Simulation summary

formula; symmetry; method; calculated band-gap energy (incl. SOC) [eV]
LaNi3Pt2; Cmmm; r2SCAN meta-GGA; 0.00